K2HfF6 (C2/c): calculated and measured properties

Density. Calculations give 4.808 g/cm³ with PBEsol, 4.85 g/cm³ with r2SCAN0, 4.8 g/cm³ with r2SCAN and 4.92 g/cm³ with r2SCAN+rVV10. In the lab it is 4.76 g/cm³.